At the r2SCAN+rVV10 level, the etch step (*O)2SiF2 + ClF3(g) → (*O)SiF3 + *OClF2 (ClF3 breaking the Si-O back bond; once the site has reacted with 1 HF) on (101)-oriented SiO2 in the alpha-cristobalite phase with 4.9 surface F atoms per nm² (A_cell = 1.63 nm²) shows a length of the new Si-F bond in the product of 1.57 Å and a length of the new O-Cl bond in the product of 1.82 Å.